{"formula": "Ca2IrZnC", "sg": "P4/mmm", "xc": "AM05", "mean density of states in a window of roughly ±0.2 eV centred on EF [states/eV per atom]": 0.454}
{"formula": "α-tungsten diphosphide", "case": "+1.12% shear, axes [010] and [100]", "xc": "TM", "mean density of states in a window of roughly ±0.2 eV centred on EF [states/eV per atom]": 0.294}
{"formula": "Nb5V2", "sg": "I4/mmm", "case": "-2.4% biaxial strain in the (001) plane", "xc": "DFT-PBEsol", "remark": "doubtful: the average over energy may be far from the value at the Fermi level itself, and can even change the other way", "mean density of states in a window of roughly ±0.2 eV centred on EF [states/eV per atom]": 1.455}
{"formula": "Co3AgAl4", "sg": "P4/mmm", "case": "at 6 GPa", "xc": "AM05", "mean density of states in a window of roughly ±0.2 eV centred on EF [states/eV per atom]": 0.476}